Computed values

BaCaZn(110) surface [P4/nmm], 8.1 Å thick film | BEEF-vdW (remark: doubtful: it includes the strain energy of another functional's geometry) | surface energy per unit area: 0.4 J/m2
Mg$_{6}$Ga$_{5}$Al(001) surface [Immm], 19.2 Å thick film | SCAN+rVV10 (remark: doubtful: it includes the strain energy of another functional's geometry) | surface energy per unit area: 0.9 J/m2
AsS$_{2}$, neutral As antisite on the S site (next to 1 S) in a sheet, 30-atom host supercell | vdW-DF-C09 (remark: doubtful) | WF: 5.3 eV
Li$_{4}$GeO$_{4}$ [Cmcm] | MACE-MPA-0 (machine-learned potential) | formation energy from the elements: -2.1 eV per atom
Na$_{2}$TeO$_{3}$ [P2$_{1}$/c] | B3LYP | calculated width of the largest electronic gap close to E$_{F}$: 4.999 eV | calculated E$_{gap}$ (HOMO-LUMO): 4.999 eV
ordered Hf$_{0.25}$Ti$_{1.75}$N(010) surface [Imm2], 3.5 Å thick film | r2SCAN+SOC | density of electronic states g(E) within roughly 0.2 eV on either side of the Fermi level: 0.849 states/eV per atom
TiS$_{2}$ [I4$_{1}$/amd] | GFN1-xTB (tight binding) | calculated width of the largest electronic gap close to E$_{F}$: 0.271 eV | calculated E$_{gap}$ (HOMO-LUMO): 0.271 eV [measured: TiS2 (1T, P-3m1): band gap = 0.17 eV]
Y$_{8}$Al(110) surface [I4/mmm], 22.1 Å thick film | r2SCAN meta-GGA | surface energy per unit area: 1.0 J/m2
CaPt$_{4}$Al$_{6}$ [P$\bar{6}$m2], Ge incorporated on the Al sublattice (5-fold site), 1 out of 18 | HSE06 hybrid DFT | ΔE$_{sub}$: 0.9 eV
Ca$_{3}$ZrPd$_{4}$ [P4/mmm], Hf incorporated on the Zr sublattice, 1 out of 4 | r2SCAN meta-GGA | density of electronic states g(E) within roughly 0.4 eV on either side of the Fermi level: 0.463 states/eV per atom
RuCuZn$_{2}$ [Fm$\bar{3}$m] | N12 | density of electronic states g(E) within roughly 0.2 eV on either side of the Fermi level: 0.305 states/eV per atom | average Fermi velocity: 6.180 10⁵ m/s
In2Al5P3As4 [R3m], S substituting for As (site 3 of 4), 1 in 12 | HSE06 hybrid DFT (remark: doubtful: it includes the strain energy of another functional's geometry) | ΔE$_{sub}$: 0.7 eV
CdRh$_{2}$O$_{4}$ [Fd$\bar{3}$m], neutral Rh antisite on the Cd site, 28-atom host supercell | mBJ | calculated width of the largest electronic gap close to E$_{F}$: 2.015 eV | calculated E$_{gap}$ (HOMO-LUMO): 2.015 eV
Sc2Bi3SbTe9 [P1], neutral Te vacancy (site 4 of 9), 30-atom cell, from the pure elements | rVV10 | formation enthalpy: 1.5 eV
ordered W$_{0.5}$Mo$_{0.5}$S$_{0.5}$Se$_{1.5}$, neutral missing Se atom (site 1 of 3) in a sheet, 36-atom host supercell | r2SCAN+D3(BJ)-ATM (remark: doubtful) | IP: 5.7 eV
GaAl$_{2}$PSb$_{2}$ [Imm2] | GW (G₀W₀@r2SCAN) | calculated E$_{g}$^dir: 1.422 eV
InRhO$_{3}$(100) surface [Pnma], 5.4 Å thick film | HISS | calculated E$_{g}$^dir: 2.363 eV
pyroxene-type BiGaO$_{3}$(001) surface, 5.0 Å thick film | r2SCAN meta-GGA | electron affinity χ: 2.6 eV
BaCaAsF, (101) film, about 8 Å thick (on the ordered crystal's own axes), with Pb for the outermost Ca | PBEsol+D3 | electron affinity χ: 2.5 eV
Ba$_{2}$AuO$_{2}$Cl [R$\bar{3}$m] | DFT (PBEsol) | isotropic shear modulus μ (Hill approximation): 14.15 GPa | Hill Young's modulus E$_{H}$: 38.58 GPa | elastic modulus C$_{11}$: 73.91 GPa | elastic modulus C$_{12}$: 43.00 GPa | elastic modulus C$_{13}$: 32.36 GPa | elastic modulus C$_{33}$: 63.57 GPa
In$_{2}$B$_{2}$As$_{3}$Sb [P1] | MS2 | cell volume per atom: 21 A^3/atom
Ti$_{3}$Al [P6$_{3}$/mmc], W incorporated on the Al sublattice, 1 out of 6 | PET-OMAD-S (machine-learned potential) | ΔE$_{sub}$: 1.7 eV
ordered W$_{0.25}$Mo$_{0.75}$C(100) surface [Pmn2$_{1}$], 4.3 Å thick film | DFT (PBEsol) | surface energy per unit area: 3.9 J/m2
fluorite-type PtIn$_{2}$, Au incorporated on the In sublattice, 1 out of 16 | TM | density of electronic states g(E) within roughly 0.4 eV on either side of the Fermi level: 0.390 states/eV per atom